Simulation summary

r2SCAN+U predicts that Cr2SnSeO8 [Cmmm] has a formation energy of -1.65 eV/atom.